{"compound": "CdCr2TiO6", "space_group": "R3", "method": "GGA-PBEsol", "volume per atom [Å³ per atom]": 10.4}